Calculated properties

crystal, system, method, remark, mean cation Bader charge in cation plane 7 [e], mean cation Bader charge in cation plane 8 [e]
polar Pca2_1 Hf0.5Zr0.5O2(001) slab between the (110) faces of two tungsten electrodes shorted together, "8 cation planes thick, ordered alloy, bcc W strained to fit the film, abrupt single-domain model, polarization counted from cubic fluorite, with Sc in place of all the outermost cations and 1/2 O removed for each outermost cation at its top interface, polarized toward the top interface, planes counted from the interface that the polarization points away from", r2SCAN+rVV10, not checked against measurements; the film became distorted at an interface, 2.65, 1.90